Crystal, Space group, Case, Functional, Remark, E_form [eV]
Pd₂CuSn, No. 123, "neutral V_Cu, 32-site supercell, all Δμ = 0 relative to the elemental phases", PET-OMAD-S (machine-learned potential), -, 0.44
Ti₃Ru₂Au, No. 123, "neutral V_Au, 24-site supercell, all Δμ = 0 relative to the elemental phases", TM, doubtful: it includes the strain energy of another functional's geometry, 2.11
CaAu₁₀Cu₂, No. 2, "neutral Au_Cu, 26-site supercell, all Δμ = 0 relative to the elemental phases", GGA-PBEsol, -, 0.25
Fe₂Pd₅Au, No. 55, "neutral V_Au, 32-site supercell, all Δμ = 0 relative to the elemental phases", r²SCAN, -, 1.45
Hf₃Ru₂Ir, No. 123, "neutral V_Hf (next to 8 Ru), 24-site supercell, all Δμ = 0 relative to the elemental phases", r²SCAN-L, doubtful: it includes the strain energy of another functional's geometry, 2.99
PdNi₇, No. 225, "neutral V_Ni (next to 12 Ni), nickel-rich, 32 atoms/cell", GGA-PBEsol, -, 1.76
Y₃Zn₂Al₃, No. 63, "neutral Al_Y (next to 5 Al, 6 Y and 4 Zn), 48-site supercell, all Δμ = 0 relative to the elemental phases", GGA-PBEsol, -, 1.09
CsH₄AlO₂F₄, No. 15, "neutral Alᵢ, 24-site supercell, all Δμ = 0 relative to the elemental phases", GGA-PBEsol, -, 2.05
KB₂SbO₆, No. 148, "neutral Cuᵢ, 40-site supercell, all Δμ = 0 relative to the elemental phases", SevenNet-0 (machine-learned potential), -, 2.12
MgTi₂C, No. 194, "neutral V_Mg, 32-site supercell, all Δμ = 0 relative to the elemental phases", HSE, doubtful: it includes the strain energy of another functional's geometry, 1.78
SrMg₄Ge₃, No. 123, "neutral V_Ge (5-fold site), 32-site supercell, all Δμ = 0 relative to the elemental phases", r²SCAN, -, 1.89
NaIrS₂, No. 164, "neutral V_Ir, 36-site supercell, all Δμ = 0 relative to the elemental phases", HSE, doubtful: it includes the strain energy of another functional's geometry, 4.15
Nb₅Fe₄Si₄, No. 87, "neutral Fe_Si, 26-site supercell, all Δμ = 0 relative to the elemental phases", TM, doubtful: it includes the strain energy of another functional's geometry, 3.62
MnSnIn₄S₈, No. 160, "neutral V_S (next to 4 In), 28-site supercell, all Δμ = 0 relative to the elemental phases", GGA-PBEsol, not the ground state, 1.45
ordered W₀.₂₅Mo₀.₇₅Se₂, No. 44, "neutral V_Se (site 3 of 4), 24-site supercell, all Δμ = 0 relative to the elemental phases", MACE-MPA-0 (machine-learned potential), doubtful: it includes the strain energy of another functional's geometry, 2.40
CuBiHfS₄, No. 74, "neutral V_Hf, 28-site supercell, all Δμ = 0 relative to the elemental phases", PET-OMat-S (machine-learned potential), -, 6.96
CsCl-type YAl, -, "neutral Al_Y, aluminum-rich, 32 atoms/cell", vdW-DF2, -, 0.07
CaMg₆VO₈, No. 123, "neutral antisite vanadium on the magnesium sublattice (site 2 of 3), 32-site supercell, all Δμ = 0 relative to the elemental phases", r²SCAN+D3(BJ)-ATM, -, 1.71
W₂Cr₂CN₃, No. 187, "neutral Cᵢ, 32-site supercell, all Δμ = 0 relative to the elemental phases", GGA-PBEsol, -, 3.42
Pb₂SnBr₆, No. 166, "neutral Pb_Br (site 2 of 3), 36-site supercell, all Δμ = 0 relative to the elemental phases", r²SCAN, doubtful: it includes the strain energy of another functional's geometry, 3.69
Hf₂GeAs₃, No. 115, "neutral V_As (5-fold site), 24-site supercell, all Δμ = 0 relative to the elemental phases", PET-OMat-S (machine-learned potential), -, 2.25
MgCd2Zn4O7, Cm, "neutral Zn-on-Cd antisite (site 1 of 2), 42-atom cell, from the pure elements", GGA-PBEsol, -, -0.72
Zn₄SSeTe₂, No. 82, "neutral Te_S, 32-site supercell, all Δμ = 0 relative to the elemental phases", HSE, doubtful: it includes the strain energy of another functional's geometry, 0.88
ordered Mg₂.₅Zn₀.₅In, No. 12, "neutral Zn_Mg (next to 8 Mg and 4 Zn), 32-site supercell, all Δμ = 0 relative to the elemental phases", r²SCAN+rVV10, -, -0.08